First-principles data

When MoSn₁₅Ni₁₆O₄₈ [No. 1] is calculated with r2SCAN+U, the shear modulus G is 82 GPa and the Young's modulus is 215 GPa.

We ran DFT-r2SCAN on Cu2BeSiTe4 [I-42m] and found that its shear modulus G is 32 GPa and its Young's modulus is 80 GPa.

When Pt6Si5 [P21/m] is calculated with r2SCAN+rVV10, the shear modulus G is 80 GPa and the Young's modulus is 213 GPa.

We ran r2SCAN+rVV10 on Co2Ir [Cmcm] and found that its shear modulus G is 104 GPa and its Young's modulus is 275 GPa.

When ordered Hf₀.₅Zr₀.₅Rh [No. 225] is calculated with DFT-r2SCAN, the shear modulus G is 22 GPa and the Young's modulus is 64 GPa.

When La2SnTe [I41/amd] is calculated with r2SCAN+rVV10, the shear modulus G is 30 GPa and the Young's modulus is 76 GPa.

We ran r2SCAN+rVV10 on NbPbSe₂ [No. 194] and found that its shear modulus G is 23 GPa and its Young's modulus is 63 GPa.

We ran r2SCAN+rVV10 on marcasite-type ruthenium diarsenide and found that its shear modulus G is 122 GPa and its Young's modulus is 294 GPa.

When FeNbB₃ [No. 63] is calculated with DFT-r2SCAN, the shear modulus G is 207 GPa and the Young's modulus is 488 GPa.

We ran DFT-r2SCAN on niobium(IV) oxide [No. 14] and found that its shear modulus G is 87 GPa and its Young's modulus is 232 GPa. Experimentally, NbO2 (tetragonal, I41/a) has a shear modulus of 97.19 GPa (296 K, Hill average from single-crystal constants, ultrasonic pulse).

When Al₂Ru₂CaB [No. 123] is calculated with DFT-r2SCAN, the shear modulus G is 84 GPa and the Young's modulus is 208 GPa.

When Ti15ReSi16 [Cm] is calculated with DFT-r2SCAN, the shear modulus G is 103 GPa and the Young's modulus is 254 GPa.

When ordered Rb₂Se₀.₅S₀.₅ [No. 123] is calculated with r2SCAN+rVV10, the shear modulus G is 7 GPa and the Young's modulus is 18 GPa.

We ran DFT-r2SCAN on CZSiS [No. 31] and found that its shear modulus G is 38 GPa and its Young's modulus is 101 GPa.

We ran DFT-r2SCAN on Ti8GaC4 [I4/m] and found that its shear modulus G is 72 GPa and its Young's modulus is 186 GPa.

When CrTi₇O₄₀S₈ [No. 1] is calculated with DFT-r2SCAN, the shear modulus G is 48 GPa and the Young's modulus is 112 GPa.

We ran DFT-r2SCAN on GaSr₃P₃ [No. 64] and found that its shear modulus G is 29 GPa and its Young's modulus is 73 GPa.

When Au₅MgSr [No. 119] is calculated with DFT-r2SCAN, the shear modulus G is 23 GPa and the Young's modulus is 64 GPa.

When YRbS₂ [No. 166] is calculated with DFT-r2SCAN, the shear modulus G is 29 GPa and the Young's modulus is 72 GPa.

When Y3AlC3 [Pmma] is calculated with r2SCAN+rVV10, the shear modulus G is 55 GPa and the Young's modulus is 138 GPa.

We ran r2SCAN+rVV10 on Mn₂BaO₄ [No. 57] and found that its shear modulus G is 55 GPa and its Young's modulus is 139 GPa.

When La2InSb [Cmcm] is calculated with DFT-r2SCAN, the shear modulus G is 27 GPa and the Young's modulus is 68 GPa.

We ran DFT-r2SCAN on Al₆Fe₅Mn [No. 65] and found that its shear modulus G is 70 GPa and its Young's modulus is 178 GPa.

When ordered Mg₀.₅Cd₀.₅SiAs₂ [No. 82] is calculated with DFT-r2SCAN, the shear modulus G is 34 GPa and the Young's modulus is 86 GPa.